Simulation summary

When Ag₁₀AlCd in C2/m is calculated with r2SCAN, the mean interatomic distance between aluminum and its 12 nearest neighbouring atoms is 2.871 Å and the mean interatomic distance between cadmium and its 12 nearest neighbouring atoms is 2.934 Å.

When Al₅Co₄Ni₃Ta₂Ti₂ in Cm is calculated with PBEsol, the mean interatomic distance between aluminum and its 12 nearest neighbouring atoms is 2.702 Å and the mean interatomic distance between nickel and its 12 nearest neighbouring atoms is 2.651 Å.

When Ag₈AlGa₃ in Cm is calculated with PBEsol, the mean interatomic distance between aluminum and its 12 nearest neighbouring atoms is 2.838 Å and the mean interatomic distance between gallium and its 12 nearest neighbouring atoms is 2.847 Å.

We ran PBEsol on Al₃GaMn₂Ni₁₀ in Amm2 and found that its mean interatomic distance between aluminum and its 12 nearest neighbouring atoms is 2.517 Å.